First-principles data

VxTi1−xO2 (x = 0.25) [C2/m], randomly mixed alloy by r2SCAN+U → mean absolute spin magnetic moment within V atomic spheres 0.75 μ_B
YGe1−xGax (x = 0.5) [Cmcm], randomly mixed alloy by DFT (r2SCAN) → mean absolute spin magnetic moment within Y atomic spheres 0.06 μ_B
Co0.746Rh0.254 [Fm-3m], random alloy by DFT (r2SCAN) → mean absolute spin magnetic moment within Co atomic spheres 2.06 μ_B, mean absolute spin magnetic moment within Rh atomic spheres 0.86 μ_B
Mn3Ni0.75Cu0.25N [Pm-3m], randomly mixed alloy by DFT (r2SCAN) → mean absolute spin magnetic moment within Mn atomic spheres 3.05 μ_B, mean absolute spin magnetic moment within Ni atomic spheres 0.46 μ_B
MnxSc1−xPd (x = 0.25) [Pm-3m], randomly mixed alloy by DFT (r2SCAN) → mean absolute spin magnetic moment within Mn atomic spheres 4.26 μ_B
PbxFe1−xS (x = 0.625) [Fm-3m], randomly mixed alloy by r2SCAN+rVV10 (remark: The cell didn't keep the structure that is given, since its atoms moved up to 1.3 Å from their sites and it was strained by 6%, so its values are those of a distorted form) → mean absolute spin magnetic moment within Fe atomic spheres 3.26 μ_B
CrxMn1−xB4 (x = 0.25) [Pnnm], randomly mixed alloy by DFT (r2SCAN) → mean absolute spin magnetic moment within Cr atomic spheres 0.28 μ_B, mean absolute spin magnetic moment within Mn atomic spheres 0.66 μ_B
(BaxSr1−x)2CuO3 (x = 0.65) [Immm], randomly mixed alloy by DFT (r2SCAN) → mean absolute spin magnetic moment within Cu atomic spheres 0.43 μ_B
Y1.25Gd0.75O3 [Ia-3], random alloy by DFT (r2SCAN) → mean absolute spin magnetic moment within Gd atomic spheres 6.85 μ_B
GaxMn1−xSb (x = 0.867) [F-43m], randomly mixed alloy by r2SCAN+rVV10 → mean absolute spin magnetic moment within Mn atomic spheres 4.07 μ_B
Ba2V0.5Fe0.5O4 [P2_1/c], randomly mixed alloy by r2SCAN+U → mean absolute spin magnetic moment within Fe atomic spheres 3.66 μ_B, mean absolute spin magnetic moment within O atomic spheres 0.09 μ_B
LaTixCo1−xO3 (x = 0.75) [Pnma], randomly mixed alloy by r2SCAN+U → mean absolute spin magnetic moment within Ti atomic spheres 0.38 μ_B, mean absolute spin magnetic moment within Co atomic spheres 2.41 μ_B
SixTc1−xC (x = 0.733) [F-43m], randomly mixed alloy by DFT (r2SCAN) → mean absolute spin magnetic moment within Tc atomic spheres 0.34 μ_B
CdxPd1−xSe (x = 0.938) [P6_3mc], randomly mixed alloy by r2SCAN+rVV10 → mean absolute spin magnetic moment within Pd atomic spheres 0.42 μ_B
CrxMn1−xAu4 (x = 0.25) [I4/m], randomly mixed alloy by DFT (r2SCAN) → mean absolute spin magnetic moment within Cr atomic spheres 3.75 μ_B, mean absolute spin magnetic moment within Mn atomic spheres 4.29 μ_B
AlxTi1−xN (x = 0.875) [P6_3mc], randomly mixed alloy by DFT (r2SCAN) → mean absolute spin magnetic moment within Ti atomic spheres 0.55 μ_B
Ni0.5Mn0.5WO4 [P2/c], random alloy by r2SCAN+U → mean absolute spin magnetic moment within Mn atomic spheres 4.14 μ_B, mean absolute spin magnetic moment within Ni atomic spheres 1.71 μ_B
GaxFe1−xAs (x = 0.625) [F-43m], randomly mixed alloy by DFT (r2SCAN) → mean absolute spin magnetic moment within Fe atomic spheres 3.38 μ_B
AlxMn1−xAs (x = 0.933) [F-43m], randomly mixed alloy by DFT (r2SCAN) → mean absolute spin magnetic moment within Mn atomic spheres 3.91 μ_B
Zr2.25Rh0.75N4 [Pnma], random alloy by DFT (r2SCAN) → mean absolute spin magnetic moment within Rh atomic spheres 0.12 μ_B
BxPd1−xN (x = 0.967) [P6_3/mmc], randomly mixed alloy by r2SCAN+rVV10 (remark: The cell didn't keep the structure that is given, since its atoms moved up to 1.3 Å from their sites, the atoms of one kind of site moved 0.32 Å together and it was strained by 11%, so its values are those of a distorted form) → mean absolute spin magnetic moment within Pd atomic spheres 0.29 μ_B
Co21Ge0.5W1.5B6 [Fm-3m], randomly mixed alloy by DFT (r2SCAN) → mean absolute spin magnetic moment within Co atomic spheres 1.28 μ_B, mean absolute spin magnetic moment within W atomic spheres 0.13 μ_B, mean absolute spin magnetic moment within B atomic spheres 0.07 μ_B
CrxRu1−xO2 (x = 0.5) [P4_2/mnm], randomly mixed alloy by r2SCAN+U → mean absolute spin magnetic moment within Cr atomic spheres 2.13 μ_B, mean absolute spin magnetic moment within Ru atomic spheres 0.97 μ_B, mean absolute spin magnetic moment within O atomic spheres 0.10 μ_B
LaVxCr1−xO3 (x = 0.5) [P2_1/c], randomly mixed alloy by r2SCAN+U → mean absolute spin magnetic moment within Cr atomic spheres 2.36 μ_B, mean absolute spin magnetic moment within V atomic spheres 1.45 μ_B